Within r2SCAN ΔSCF, a Ga atom (with a share of the trapped electrons; neighbours O at 1.92, 1.98, 2.00 and 2.05 Å; nearest metal Ga at 2.63 Å; 1.58 Å from the defect) at an O vacancy (charge 0; the missing O was bonded to 3 Ga; nearest metals Ga at 1.5 Å, Ga at 1.6 Å, Ga at 2.5 Å, Ga at 3.3 Å and Ga at 3.3 Å) in amorphous Ga2O3 (a-Ga2O3) (remark: not checked against measurements; a learned potential made the glass) is found to have a ΔBE(Ga 2p) relative to the Ga mean in the defect-free film of -0.42 eV.
Within LAK ΔSCF on r2SCAN geometries, a Ga atom (neighbours O at 1.86, 1.87, 1.88 and 1.88 Å; nearest metal Ga at 2.68 Å; 2.51 Å from the defect) at an O vacancy (charge +2; the missing O was bonded to 2 Ga and 1 Zn; nearest metals Ga at 2.5 Å, Ga at 2.9 Å, Zn at 3.0 Å, Ga at 3.6 Å and In at 3.8 Å) in amorphous InGaZnO4 of low density (4.75 g/cm³) (remark: not checked against measurements; a learned potential made the glass; without the cell's charged background, about 0.2 eV higher per unit of positive charge) is found to have a ΔBE(Ga 2p) relative to the Ga mean in the defect-free film of 0.75 eV.